First-principles data

Task: estimate the r²SCAN+rVV10 result for the reaction Si-H + HF → Si-F + H2 of one molecule with one Si-H bond in Si40C44H60 model of a-SiC:H at 42 at% H (at one 1.48 Å bond picked as typical, with the attacked Si bonded to 1 H and 3 C, and the leaving H to 1 Si, at the transition state) (remark: the glass is a bond-switching model).
Answer: Bader charge of the attacked Si 2.74 e, Bader charge of the leaving H -0.40 e, Bader charge of the molecule's F -0.78 e and Bader charge of the transferred H 0.34 e

Task: estimate the HISS result for a single N-for-O substitution in an amorphous oxide with cation composition In:Ga:Zn = 1:3:2 (mean of the values at the individual sites) (remark: a learned potential made the glass; not checked against measurements, and a related check on crystals missed).
Answer: transition level below conduction band (+1/-1) 1.63 eV and transition level above valence band (+1/-1) 2.13 eV

Q: What does r²SCAN+rVV10 give for SiH4 adsorbed on bare α-Al2O3(1-102) (coverage 0.82 per nm², intact)?
A: The shortest bond from adsorbate H to surface Al is 1.80 Å, the shortest bond from adsorbate Si to surface O is 1.70 Å and the largest change in Si-H bond length on adsorption is 0.209 Å.

Q: What does PBEsol ΔSCF on r²SCAN+rVV10 geometries give for an N atom (bonded to 3 H, and to Ga of the surface; donating an H bond to O) of intact adsorbed NH3 on amorphous InGaZnO4 with 6.9 OH groups/nm² (coverage = 0.86/nm2) (remark: not checked against measurements; one small patch, and a learned potential made the glass; the surface is metastable, as it has a lower form)?
A: The core-level N 1s binding-energy shift (relative to N bonded to 3 H in gaseous NH3) is -0.30 eV.

Q: What does PBE0-D3(BJ) give for gaseous Al(N(CH3)2)2(CH3O)?
A: The Al-N distance (centre to ligand) is 1.774 Å, the Al-O distance (centre to ligand) is 1.69 Å, the intrinsic atomic orbital charge on the central Al is 1.29 e and the Bader charge on the central Al is 2.46 e.

Task: estimate the PBEsol + Boltzmann transport with a constant mean free path result for zirconium diantimonide (#58) (geometry optimized at the r²SCAN level, axis convention c < a < b) (remark: the same calculation in r2SCAN missed its lab check; the mean Hall coefficient's sign depends on the scattering that is assumed; so anisotropic that a polycrystal's value can lie far from the mean).
Answer: ordinary weak-field Hall coefficient at 295 K (negative if electron-like) (field along a) 20.9 ×10⁻¹⁰ m³/C, ordinary weak-field Hall coefficient at 295 K (negative if electron-like) (field along b) 14.0 ×10⁻¹⁰ m³/C, ordinary weak-field Hall coefficient at 295 K (negative if electron-like) (field along c) -41.9 ×10⁻¹⁰ m³/C and ordinary weak-field Hall coefficient at 295 K (negative if electron-like) (averaged over directions) -2.33 ×10⁻¹⁰ m³/C

Task: estimate the PBE0-D3(BJ) result for the gas-phase reaction Ge(NEtMe)4 → Ge(NEtMe)3 + NEtMe (remark: not checked against measurements).
Answer: bond dissociation enthalpy at 298 K 289.8 kJ/mol and reaction entropy at 298 K and 1 bar 229 J/(mol K)

Q: What does LAK on r²SCAN geometries give for an O atom (bonded to 2 Ga and 2 Zn; 3.02 Å from the defect) at an O vacancy (charge 0; the missing O was bonded to 3 In and 1 Ga; nearest metals Ga at 1.6 Å, In at 1.9 Å, In at 2.4 Å, In at 2.4 Å and Ga at 3.5 Å) in amorphous oxide with a metal composition of In:Ga:Zn = 2:1:2 (remark: such values missed their lab check; a learned potential made the glass)?
A: The quadrupole coupling C_Q of ¹⁷O is 2.34 MHz.

Q: What does r²SCAN+rVV10 give for a free-standing (110) film of 7 cation layers cut from monoclinic (P21/c) ZrO2 (bare) (remark: not checked against measurements)?
A: The mean cation Bader charge in cation layer 7 (counted from the face with the higher vacuum level) is 2.60 e.

Q: What does r²SCAN+rVV10 give for adsorbed SnI4 on alpha-cristobalite SiO2(101), 4.9 single SiOH/nm² (molecularly adsorbed at 0.61 per nm²)?
A: The deformation energy of the surface is 0.13 eV, the deformation energy of the adsorbate is 0.03 eV, the interaction energy of the deformed adsorbate and surface is -0.86 eV, the nonlocal dispersion term of the adsorption energy is -0.44 eV, the zero-point energy change on adsorption is 0.01 eV and the highest harmonic wavenumber of the adsorbate is 223 cm-1.

Q: What does RPBE//rev-vdW-DF2 give for SiI3* on Mo(110) (remark: the same calculation in rev-vdW-DF2 missed its lab check; some starts fell apart, so it may be short-lived)?
A: The formation energy (against HI(g), SiH4(g) and H2(g)) is -2.80 eV.

Q: What does r²SCAN+rVV10 give for substoichiometric polar Pca2_1 HfO2 with uncompensated oxygen vacancies occupying 3.12% of the O sublattice (Hf32O62 supercell, +2% biaxial strain in the (001) film plane) (remark: not checked against measurements)?
A: The lattice constant a is 5.335 Å, the lattice constant b is 5.115 Å and the lattice constant c is 4.965 Å.